HSE06 predicts that Al2InP2Sb in Imm2, orthorhombic has a volume of 25 Å³/atom.

r²SCAN+D3(BJ) predicts that a sheet of IRhSe in P21/m, monoclinic (1 layer thick) has a calculated band gap of 1.2 eV.

r2SCAN predicts that Ag5Au6Sn in C2/m, monoclinic has a lattice constant a of 5.060 Å, a lattice constant b of 8.820 Å, a lattice constant c of 9.774 Å, a density of 14.25 g/cm³, a mean distance to the nearest neighbour of 2.897 Å and a β of the conventional cell of 100.6 °.

HSE06 gives F substituting for O (site 2 of 3) in HgZn3O4 in Pmn21 (1 in 16) (remark: doubtful) a calculated widest gap near the Fermi level of 1.031 eV.

HISS predicts that the (100) surface plane of AlGe2Pd7 in I4/mmm, tetragonal (slab thickness = 4.0 Å) (remark: doubtful: it includes the strain energy of another functional's geometry) has a surface energy of 1.3 J/m2.

WC predicts that Ru5Co in P-3m1 has a density of states within about 0.4 eV of the Fermi level of 0.922 states/eV per atom, a spin polarisation near the Fermi level of -5.27 % and a largest spin moment on one atom of 1.254 μB.

PBEsol gives the (110) surface plane of LaMg8 in I4/mmm, tetragonal (slab thickness = 6.8 Å) a work function of 3.5 eV.

HSE06 predicts that the point defect Pt_{Ir} in Hf2Ir2La in I4/mmm, tetragonal (25% Pt doping) has a density of states within about 0.4 eV of the Fermi level of 0.644 states/eV per atom.

HSE03 predicts that the point defect Se_{Te} (3-fold site) in hexagonal Sb2Te (16.7% Se doping) (remark: doubtful) has a density of states within about 0.4 eV of the Fermi level of 0.127 states/eV per atom.

OFR2 gives the point defect Ag_{Zn} in Au2Ba3P4Zn2 in P-3m1, trigonal (substituted fraction x = 1/8) a density of states within about 0.4 eV of the Fermi level of 0.104 states/eV per atom.

r²SCAN-L predicts that the point defect Zn_{Cu} (6-fold site) in Cu3In3Ni4 in P-3m1, trigonal (substituted fraction x = 1/9) has a density of states within about 0.4 eV of the Fermi level of 0.579 states/eV per atom.

r²SCAN+SOC predicts that the (001) surface of RhSb in Pnma (15.8 Å film) has a density of states within about 0.2 eV of the Fermi level of 0.392 states/eV per atom.

SG4 predicts that Na substituting for Sr in Sr2Al3Sn in R-3m (1 in 8) has a density of states within about 0.4 eV of the Fermi level of 0.428 states/eV per atom.

r²SCAN+D3(BJ)-ATM gives the point defect Bi_{S} in CCuNS in P63mc, hexagonal (substituted fraction x = 1/8) a substitution energy of 2.5 eV.

r2SCAN predicts that Sc3Zr in P63/mmc, hexagonal has a volume of 24 Å³/atom.

HISS gives a sheet of ClIZr in C2/m, monoclinic (number of layers: 2) an electron affinity of 3.4 eV.

r²SCAN+SOC predicts that the (110) surface plane of NbPdZr2 in P4/mmm, tetragonal (slab thickness = 4.7 Å) has a work function of 3.8 eV.

PET-OMat-S (machine-learned potential) gives the point defect Ga_{Cu} (q = 0) (next to 3 Ca, 3 Cu and 4 Ga) in Ca3Cu8Ga3 in P-1, triclinic (vs. pure elements, 28 atoms/cell) a formation energy of -0.1 eV.

optB88-vdW gives a sheet of ZrSnPtS6 in Cm (1 layer) an ionization energy of 6.7 eV.

vdW-DF predicts that the point defect Pt_{Ir} in Al6CoCu2Ir in P3m1, trigonal (substituted fraction x = 1/4) (remark: doubtful: it includes the strain energy of another functional's geometry) has a substitution energy of -0.1 eV.

HSE12 gives the (100) surface of SrInAlTe4 in P4/nbm (8.2 Å film) an electron affinity of 3.7 eV.

HSE06 gives Co7Ru5 in P-6m2, hexagonal (remark: doubtful: the cell isn't fully relaxed) a formation energy of 0.1 eV/atom.

BEEF-vdW predicts that Au5CuY8Zn2 in I4/mmm, tetragonal (remark: doubtful: it includes the strain energy of another functional's geometry) has a formation energy of -0.6 eV/atom.

r2SCAN gives the point defect Cl_{Se} in S4Se3SiY8 in R-3m, rhombohedral (substituted fraction x = 1/6) a lattice constant a of 8.007 Å, a lattice constant c of 19.60 Å, a mean distance from the doped site to its 6 nearest neighbours of 2.993 Å and a change in volume per atom of -0.278 %.

r2SCAN gives the (001) surface plane of NiPTi2 in P21/m, monoclinic (slab thickness = 12.9 Å) a surface energy of 2.5 J/m2.

HSE06 gives the point defect Ge_{Al} in chalcopyrite copper aluminum disulfide (substituted fraction x = 1/8) (remark: doubtful: it includes the strain energy of another functional's geometry) a substitution energy of 3.5 eV.

r2SCAN predicts that the point defect V_{W} (q = 0) (next to 4 S and 2 Se) in S4Se4TaW3 in Imm2, orthorhombic (vs. pure elements, 24 atoms/cell) (remark: doubtful: it includes the strain energy of another functional's geometry) has a formation energy of 4.4 eV.

r2SCAN predicts that Bi2Sr6Zn in P-62m, hexagonal has a formation energy of -0.6 eV/atom.

PET-MAD-S 1.6 (machine-learned potential) gives the (001) surface plane of CuMg5Rh6 in Immm, orthorhombic (slab thickness = 13.0 Å) a surface energy of 1.8 J/m2.

mBEEF predicts that Co2La6Ni in P-31m, trigonal has a density of states within about 0.2 eV of the Fermi level of 0.982 states/eV per atom.

r2SCAN gives the point defect Al_{B} (9-fold site) in B4Ta3 in Immm, orthorhombic (substituted fraction x = 1/20) a density of states within about 0.4 eV of the Fermi level of 0.270 states/eV per atom.

HSE06 gives Ge2HoRu2 in I4/mmm, tetragonal a calculated band gap of 0.0 eV.